Calculated properties

Task: estimate the PBEsol result for Zn2CdBe2S5 (R3m, rhombohedral) (+2% (11-20) biaxial strain).
Answer: strain energy E_s 6.884 meV per atom and half-trace of the in-plane stress tensor (compression negative) 2.996 GPa